Calculated properties

Mg$_2$PtAg (Cmmm) by PBEsol (remark: doubtful: it relaxed to a cell whose proportions differ from the given one's by over 8%) -> polycrystalline transverse sound velocity 1.845 km s⁻¹, Debye temperature from elastic constants 243.8 K
K$_2$LuTlI$_6$ (R3) by PET-OMAD-S (machine-learned potential) -> Voigt–Reuss–Hill shear modulus 3.85 GPa, Young's modulus E in the Hill approximation 10.50 GPa, single-crystal elastic constant C11 19.27 GPa, single-crystal elastic constant C12 12.30 GPa, single-crystal elastic constant C13 10.62 GPa, single-crystal elastic constant C33 13.19 GPa
LiOsF$_6$ (P312) by DD-PBE0 -> total magnetic moment per atom 0.38 μB per atom
B$_2$NP (P3m1) by AM05 -> hole eff. mass (directional harmonic avg.) 0.321 m_0
Ga$_2$C (P6$_3$/mmc) by optB88-vdW -> volume 14.5 Å³ per atom
Zr2S2SeTe (P3m1), on the lattice of Pt2S2SeTe by TM -> calculated energy gap 0.00 eV
BaSrBiVO$_6$ (R3), in the BaSrBiSbO$_6$ lattice by r²SCAN -> lowest ω$_{opt}$(Γ) (< 0 if imaginary) 96.92 cm^-1
Zr4S2Se5Te (P3m1) by r²SCAN -> density of states within about 0.4 eV of the Fermi energy 0.205 states/eV per atom